First-principles data

Task: estimate the DFT-r2SCAN result for the (100) surface of Ba2AsN3 (Cmcm).
Answer: E_surf 0.48 J m-2

Task: estimate the DFT-r2SCAN result for the Mn₂Ni(013) surface (Pnma).
Answer: E_surf 1.80 J m-2

Task: estimate the DFT-r2SCAN result for the ThMnCoSn₂(103) surface (P4/nmm).
Answer: E_surf 1.13 J m-2

Task: estimate the r2SCAN+rVV10 result for the WO₃(110) surface (P-42₁c).
Answer: E_surf 1.12 J m-2

Task: estimate the DFT-r2SCAN result for the LiScO₂(10-14) surface (R-3m).
Answer: E_surf 0.96 J m-2

Q: What does DFT-r2SCAN give for the (310) surface of CsCl-type HfN (Pm-3m) (remark: perhaps lowered by a distortion)?
A: The E_surf is 0.06 J m-2.

Task: estimate the r2SCAN+rVV10 result for the As₉F(0001) surface (P3).
Answer: E_surf 0.03 J m-2

Q: What does r2SCAN+rVV10 give for the Hg₂TeI₂(101) surface (I-42d) (remark: perhaps lowered by a distortion)?
A: The E_surf is 0.11 J m-2.